Within r2SCAN ΔSCF, an O atom (bonded to 1 Si at 1.66 Å and 3 W at 2.12 to 2.34 Å; 2.8 Å from the defect's centre; 1.5 Å outside the electrode's outer plane) at interstitial O (1.2 Å outside the electrode's outer plane) in a stack of W(110)/a-SiO2/W(110) MIM structure with 1.8 added oxygen atoms per nm² (remark: atoms' shifts narrowly missed their lab check; one small model of the interface; the stack has a lower, rebuilt form) is found to have a change in the same atom's O 1s binding energy on introducing the defect of -0.13 eV.
Within ωB97M-V/C-PCM//B3LYP-D4, the aqueous cleavage of the Sc-O bond of Sc(OH)2(H2O)-OSc(OH)2(H2O) (a cluster model of Sc2O3) by H2O2 (keeping its O-O bond) (3 further explicit waters, etchant at 1 mol/L, a path on which the metal first binds the new group) (remark: this method missed its lab check; the change with temperature is unreliable; the metal has fewer neighbors than in many solids, so may react far more easily than its film; the metal may hold too few waters; ωB97M-V's barriers on metals are below measured ones; forms with a further bridge, which can be much lower, were left out) is found to have a lg(k/s⁻¹) per bond from Eyring theory at 80 °C and c(etchant) = 1 mol/L of 6.4.
Within r2SCAN on HSE06 geometries, a defect pair of a H interstitial defect and a Ca atom occupying a Ga lattice site (H_i–Ca_Ga) in monoclinic gallium sesquioxide (charge +1, spin 1/2, on the Ga site with 6 O at a mean 2.00 Å, about C1 symmetry, nucleus: Ga with 6 O at 1.94 to 2.07 Å, 2.07 Å from the atom with the most spin) (remark: the isotropic part lacks core polarization; in a test radical the isotropic part was over 25% off the all-electron value) is found to have an isotropic hyperfine parameter a(⁶⁹Ga) of -43.4 MHz and a Ga-69 dipolar hyperfine constant A_dip (A∥ = A_iso + 2A_dip) of -0.57 MHz.
Within LAK on r2SCAN geometries, a Ga atom (bonded to 4 O; 3.06 Å from the defect) at interstitial H (charge +1; as a hydroxyl; nearest metals Zn at 2.3 Å, Zn at 2.5 Å, Zn at 2.8 Å, Ga at 3.1 Å and Zn at 3.1 Å) in amorphous mixed oxide of indium, gallium and zinc in the atomic proportions 3:1:2 (remark: such values missed their lab check; a learned potential made the glass) is found to have a quadrupole interaction constant C_Q of the ⁷¹Ga nucleus of 17.4 MHz.
Within DD-r2SCAN, Mn on Y's site in cubic Y2O3 (space group Ia-3) (on the Y site with 6 O neighbours at a mean 2.28 Å, net spin 4 μB at charge +2 and 3 μB at charge +1) (remark: the same atoms are lower as another defect; the host itself traps this carrier about as well) is found to have a transition level ε(2+/1+) measured from the VBM of 0.85 eV and a transition level ε(2+/1+) measured down from the CBM of 5.96 eV.
A Ga atom (bonded to 3 Cl, and to O of the surface) of intact adsorbed Ga2Cl6 on silanol-terminated SiO2 (α-cristobalite, (101) face) with 4.9 single ≡Si–OH sites per nm² (θ = 0.61 nm⁻²) was studied in r2SCAN ΔSCF on r2SCAN+rVV10 geometries (remark: its lab check passed, but had no case like this; partly dissociated, with a bond stretched by over 18%; its calibration, in a metal, may not carry over), where its BE(Ga 2p3/2) relative to E_vac of the surface prior to adsorption (single-line experimental calibration) equals 1125.14 eV.
the homogeneous gas-phase protolytic reaction between WO(NH2)2F2 and NH3 producing WO(NH2)3F and HF was studied in transition-state theory with Eckart tunneling on PW6B95-D3(BJ)//ωB97X-D3(BJ) (remark: the same calculation in ωB97M-V missed its lab check on rates), where its decadic logarithm of the reaction rate constant in cm³ per molecule per second at 100 °C in the high-pressure limit equals -19.6, its decadic logarithm of the reaction rate constant in cm³ per molecule per second at 200 °C in the high-pressure limit equals -18.3, its decadic logarithm of the reaction rate constant in cm³ per molecule per second at 300 °C in the high-pressure limit equals -17.4 and its decadic logarithm of the reaction rate constant in cm³ per molecule per second at 400 °C in the high-pressure limit equals -16.8.
An O atom (bonded to 2 In and 1 Ga; to 3 In and 1 Ga without the defect; 2.52 Å from the defect) at interstitial H (charge -1; as a hydroxyl; nearest metals In at 2.4 Å, In at 2.5 Å, In at 2.5 Å, In at 2.6 Å and Ga at 3.0 Å) in indium gallium oxide (amorphous, 2 In per 1 Ga) was studied in HSE06 on r2SCAN geometries (remark: such values missed their lab check; a learned potential made the glass; metals trap two of the electrons, and in HSE06 such forms are almost never as stable as charge +1; includes a lasting rearrangement of the glass; the sign means little, as η is near 1), where its ¹⁷O C_Q equals 4.44 MHz.
F on O's site next to interstitial F in InGaZnO4 (space group P2/m) (with its cations ordered, on the O site with 2 Ga + 2 Zn neighbours at a mean 1.99 Å, net spin 1 μB at charge +1 and 0 μB at charge 0) was studied in HISS + one-dimensional multiphonon theory with HSE06 coupling (remark: near or past the s-wave limit, so it only shows fast capture; such values missed their lab check badly, and real capture can be far faster), where its hole capture cross section by direct multiphonon emission at 300 K for the defect in charge state 0 equals 8.4e-15 cm².
F-modified m-ZrO2(001) with 7.5 nm⁻² bridge-bonded F, after 2:1 F-for-O substitution of 1.9 O nm⁻² (surface area of 1.07 nm² per cell) was studied in r2SCAN+rVV10 (remark: a rebuilt layer, which a real surface needn't reach), where its initial-state mean Bader charge of the surface zirconium atoms that go on to bond 1 added F equals 2.70 e, its avg. Bader partial charge, surface Zr carrying 1 added F, after modification equals 2.76 e, its average intact back-bond distance to F and O prior to modification, for surface Zr subsequently coordinated by 1 added F equals 2.155 Å and its average bond length d_avg of unbroken back bonds to F and O (modified surface, surface Zr bonded to 1 added F) equals 2.139 Å.
Within r2SCAN, boron nitride(111) (space group F-43m) (step-cut slab, t = 18.8 Å, 2D cell parameters 5.11 Å, 5.11 Å and 60°, B atom nearest the vacuum on one side) (remark: may depend on the slab's thickness; the slab has begun to turn into another phase) is found to have a q_Bader of 2.26 e and a nearest B–N separation of 1.426 Å.
interstitial H near the interface of HfO2 on Ga-terminated GaAs(001) (0.1 Å into the amorphous HfO2 from interface 2, the lower cation-terminated (001) face of GaAs against HfO2, bonded to 1 O at charge +1, bonded to 1 Ga + 1 Hf at charge -1) was studied in TASK (remark: one site in one model; the same calculation in HSE06 missed its lab check), where its trap energy ET − EV for the +1/-1 transition, with respect to the GaAs valence band equals 0.89 eV.
Within optB88-vdW on rev-vdW-DF2 geometries, an ordered monolayer of the thiol C10H5F17S (R-SH → RS* + H*, R = 1H,1H,2H,2H-perfluorodecyl, H* on a surface anion) on clean rutile GeO2(110) (1-molecule cell, 2.8 molecules/nm²) (remark: this kind of calculation missed its lab check; sensitive to the slab's thickness; such changes were mostly too negative) is found to have a ΔΦ (vacuum level shift, no band bending) of -0.74 eV.
Within RPBE ΔSCF on r2SCAN+rVV10 geometries, a surface Ta atom (bonded to 10 Ta, and to F of the adsorbate; level with the adsorbate-free surface's top heavy atom; one of 5 alike) beside reacted SiF4 (split into F3Si (on Ta) and F (on Ta)) on adsorbate-free Ta(110) (θ = 0.81 nm⁻²) (remark: its lab check passed, but had no case like this; other products may be lower) is found to have a Ta 4f7/2 binding energy (referenced to the Fermi level, calibrated to one measured line) of 22.18 eV and a binding energy offset of the tantalum 4f7/2 photoemission peak from the substrate's own peak of 0.61 eV.
the sublimation 1/2 Ga2(C3H7S)6(s) → GaC9H21S3(g) (C3H7S has SMILES CC(C)[S-]) (molecular crystal, P-1 symmetry, 1 formula unit per primitive cell, putative structure isotypic with the Al analogue, ordered stand-in for a disordered structure) was studied in rev-vdW-DF2 (remark: this method missed its lab check on differences between like compounds; this functional's sublimation energies depend on the pseudopotentials), where its solid-to-gas enthalpy change at 298 K equals 139.9 kJ mol⁻¹.
Within TASK, interstitial O near the interface of Al2O3 on cation-terminated In0.5Ga0.5As(001) (0.7 Å into the In0.5Ga0.5As from interface 2, the lower cation-terminated (001) face of In0.5Ga0.5As against Al2O3, bonded to 1 As + 1 In at charge +2, bonded to 1 Al + 1 Ga + 1 In at charge -2) (remark: one site in one model; one charge is only metastable; the same calculation in HSE06 missed its lab check) is found to have a trap energy ET − EV for the +2/+1 transition, with respect to the In0.5Ga0.5As valence band of -0.66 eV and a trap energy ET − EV for the +1/0 transition, with respect to the In0.5Ga0.5As valence band of -0.46 eV.
Within HSE06 on r2SCAN geometries, an O atom (bonded to 1 In, 1 Ga and 2 Zn at 1.83 to 2.33 Å) in amorphous mixed oxide of indium, gallium and zinc in the atomic proportions 1:3:6 (quenched sample no. 5, free of defects) (remark: such values missed their lab check; a learned potential made the glass) is found to have a ¹⁷O C_Q of 3.40 MHz.
The band of the symmetric Co-Cl stretch of Cl bonded to three Co (mixed with the motion of the slab's own bonds; one mode per cell) at the reacting site after the step MoO2Cl2 → MoO2Cl* + Cl* on adsorbate-free Co(0001) (in-plane cell area of 0.8 nm²) was studied in r2SCAN+rVV10 (remark: such values missed their lab check in r2SCAN+rVV10; the product may have lower forms), where its harmonic wavenumber equals 313 cm-1.
Within r2SCAN + one-dimensional multiphonon theory with HSE06 coupling, a defect pair of a missing O atom and a N atom occupying an O lattice site (v_O–N_O) in bixbyite diindium trioxide (space group Ia-3) (M_tot = 1 μ_B at q = +2, M_tot = 0 μ_B at q = +1, metastable state at q = +2) (remark: one charge is never the lowest (negative U); other routes probably dominate; such values missed their lab check badly, and real capture can be far faster) is found to have an electron capture cross section by direct multiphonon emission at 300 K for the defect in charge state +2 of 1.5e-16 cm².
Within r2SCAN+rVV10, an isolated Ti atom adsorbed at the B-type ledge of Os(0001) (triangular microfacet geometry) (remark: this method missed its lab check on barriers) is found to have an activation energy for adatom hopping on the upper terrace of 0.438 eV, an activation energy for adatom hopping along the foot of the step of 0.377 eV, an Ea for step descent by hopping (initial state at the upper step edge) of 0.899 eV, an excess energy of the hop-down transition state over the terrace-hop transition state of 0.696 eV, a step-descent barrier by exchange, from the upper step edge of 1.357 eV and an EES (exchange), descent saddle relative to terrace saddle of 1.154 eV.
Within r2SCAN, F on C's site next to vanadium (V, which isn't a vacancy) on Si's site in 4H-SiC (space group P63mc) (4H polytype, charge -1, Cs symmetry) is found to have a F–Si bond length at the defect of 1.613 Å and a net spin magnetic moment of 3 Bohr magnetons.
Within r2SCAN, an O atom (bonded to 3 In and 1 Zn at 2.00 to 2.28 Å) in amorphous mixed oxide of indium, gallium and zinc in the atomic proportions 10:1:1 (quenched sample no. 7, free of defects) (remark: such values missed their lab check; a learned potential made the glass) is found to have a ¹⁷O C_Q of 2.41 MHz and a quadrupole asymmetry parameter η of 0.61.
Within r2SCAN, a Zn atom (bonded to 4 O; 2.53 Å from the defect) at two interstitial H from a split H2 (charge 0; as one H on metal and a hydroxyl; the metals nearest to either H are In at 1.9 Å, Zn at 2.4 Å, Zn at 2.4 Å, Zn at 2.5 Å and Zn at 2.5 Å) in amorphous In-Ga-Zn oxide (In:Ga:Zn = 2:1:2) (remark: not checked against measurements; a learned potential made the glass; with the core hole its sign may differ) is found to have an initial-state Zn 1s core-level shift (CLS) from the mean Zn binding energy in the defect-free film of -0.03 eV and an initial-state contribution to the Zn 1s binding energy shift, referenced to the same atom with no defect present of -0.04 eV.
Within ωB97X-D3(BJ), an intermediate of the gas-phase ligand exchange Ti(N(CH3)2)2Cl2 + SiH2Cl2 → Ti(N(CH3)2)Cl3 + SiH2ClN(CH3)2 (singlet, with both the reactant and the product bonds) is found to have a Ti–N separation for the bond that undergoes scission in the reaction of 2.05 Å, a bond order (Mayer) of the Ti–N bond broken on going from reactants to products of 0.65, a Si–Cl separation for the bond that undergoes scission in the reaction of 2.16 Å, a bond order (Mayer) of the Si–Cl bond broken on going from reactants to products of 0.82, a d(Ti–Cl) for the bond formed by the reaction of 2.58 Å and a MBO(Ti–Cl) for the bond formed during the reaction of 0.48.
MoO2Br2 on Mo(321) with 5.4 preadsorbed Si atoms per nm² (in-plane cell area 1.11 nm²) was studied in optB88-vdW//rev-vdW-DF2 (remark: the same calculation in rev-vdW-DF2 missed its lab check on clean surfaces; it may split as it lands; an adsorbed state may be short-lived), where its E_ads − E_ads(clean surface), positive if weaker equals 2.35 eV.
Within CCSD(T)//ωB97X-D3(BJ), the gas-phase insertion WF6 + GeH2 → W(GeH2F)F5 (remark: the same calculation in ωB97M-V missed its lab check on transition metals' reaction enthalpies) is found to have a H(products) − H(reactants) at 298 K of -71.0 kJ mol⁻¹.
A defect pair of an O atom occupying a N lattice site and an O atom occupying a N lattice site (O_N–O_N) in aluminium nitride (charge 0, C1 symmetry, atom: the defect's O with the shorter distance to its nearest Al, with 3 Al as neighbours) was studied in HSE06 at r2SCAN's lattice, where its highest local vibrational mode (LVM) frequency with only this atom allowed to move equals 619 cm-1.
Within ωB97X-D3(BJ), the Nb(NH2)F4 + NH3 → Nb(NH2)2F3 + HF protolysis transition state in the gas phase (singlet PES) is found to have an imag. freq. (abs. value) of 39 cm-1 and a Σq_Hirshfeld (atoms of reactant 1) of -0.04 e.
Within rev-vdW-DF2 on r2SCAN+rVV10 geometries, one Ne atom in vitreous HfAl2O5 (remark: not checked against measurements; a learned potential made the glass) is found to have a solution energy at the most stable site (relative to the free gas, negative if bound, median of 5 cells) of 0.70 eV.
An O atom (bonded to 3 Hf at 2.01 to 2.15 Å; 2.7 Å from the defect's centre; 4.3 Å into the monoclinic HfO2(010) from the electrode's outer plane) at N on O's site (2.1 Å into the monoclinic HfO2(010) from the electrode's outer plane) in a stack of m-phase HfO2(010) film between TiN(001) contacts with 3.7 added oxygen atoms per square nanometer was studied in r2SCAN ΔSCF (remark: atoms' shifts narrowly missed their lab check; one small model of the interface; the oxide's binding energies are probably too high), where its O 1s BE (vs. EF, calibrated to one measured line) equals 530.45 eV.
Within r2SCAN on HSE06 geometries, N on As's site next to Si on Ga's site in zinc-blende GaAs (space group F-43m) (charge 0, spin 1/2, about Cs symmetry, nucleus: As with 1 Si at 2.45 Å and 3 Ga at 2.48 to 2.51 Å, 2.45 Å from the atom with the most spin, mean of 2 alike) (remark: this charge is never the stable one; probably depends on the cell's size; rough, as it's sensitive to the k-mesh; the isotropic part lacks core polarization; in a test radical the isotropic part was over 25% off the all-electron value) is found to have a ⁷⁵As isotropic hyperfine coupling constant a_iso of 124 MHz and a ⁷⁵As anisotropic hyperfine constant b (A∥ = a + 2b) of 5.43 MHz.
Within r2SCAN-D4/SMD//B3LYP-D4, H3PO4-mediated Zn–Se bond scission in the ZnSe model cluster Zn(OH)(H2O)2-SeH in water (with 3 extra explicit water molecules and 1 M etchant, route where the new group first attaches to the metal) (remark: this method missed its lab check; the change with temperature is unreliable; the metal has fewer neighbors than in many solids, so may react far more easily than its film; the metal may hold too few waters; ωB97M-V's barriers on metals are below measured ones) is found to have a lg(k/s⁻¹) per bond from Eyring theory at 80 °C and c(etchant) = 1 mol/L of 5.7 and a lg(k/s⁻¹) per bond from Eyring theory at 160 °C and c(etchant) = 1 mol/L of 7.2.